First-principles data

A C atom (in a molecule with no bond to the surface; bonded to H and 2 C; one of 5 alike) of intact adsorbed benzaldehyde on amorphous SiO$_2$ surface at a coverage of 4.1 OH per nm² (adsorbed at an areal density of 0.69/nm²) was studied in r²SCAN+rVV10 (remark: one small patch, and a learned potential made the glass; the surface is metastable, as it has a lower form; at best metastable, as a reacted form is lower), where its bond length C-H equals 1.08 Å, its bond length C-C equals 1.39 Å and its height above the adsorbate-free surface's top heavy atom equals -0.2 Å.